[r2SCAN linear response, Monte Carlo] Heusler Co₂MnSi in #225, transition: Curie: Curie temperature from linear response = 1221 K; vs expt.: Curie temperature = 980 K (full Heusler L21, approximate)